DFT results

formula, symmetry, theory, volume [Å³/atom]
orthorhombic Ti3TaC4, No. 65, LAK, 10.6
trigonal Cd5CaP4, No. 164, LDA, 20.5